First-principles data

crystal  system  method  remark  harmonic wavenumber [cm-1]  harmonic wavenumber with D in place of H [cm-1]
α-cristobalite SiO₂(101) surface with 4.9 single silanol groups per nm²  band of the Si-O stretch of OH bonded to Si (mixed with the motion of the slab's own bonds; bend of OH bonded to Si; the lower in wavenumber of 2 such; one mode per cell) at the reacting site before the step Zn-O-H* + Hf(NMe2)4 → Zn-O-Hf(NMe2)3* + HNMe2 (earlier: ZnMe2 binds at O-H and loses Me as CH4, then H2O replaces the grafted group's Me with OH, releasing CH4), computational cell 1.6 nm² in area  r2SCAN+rVV10  such values missed their lab check in r2SCAN+rVV10  909  924